We ran r2SCAN with HSE06 band edges on Sn at the Bi position in Bi2 In4 S9 in #165 and found that its N$_{unpaired}$ (q = +1) is 0.00, its N$_{unpaired}$ (q = 0) is 1 and its N$_{unpaired}$ (q = -1) is 0.00.